Computed values

PdZn5 (P-62m, No. 189), (10-10)-oriented surface, 4.1 Å thick by PBEsol (remark: doubtful) => electronic DOS in a window of about ±0.2 eV centered on the Fermi energy 0.567 states/eV per atom
MgFeRhPt (F-43m), (110) surface, 6.4 Å film by r2SCAN => electronic DOS in a window of about ±0.2 eV centered on the Fermi energy 0.519 states/eV per atom, spin polarization around the Fermi energy -45.71 %, largest on-site spin moment 3.501 μ_B